r²SCAN predicts that Li4Ca3Si2N6 (space group #12) has a bulk modulus of 107 GPa.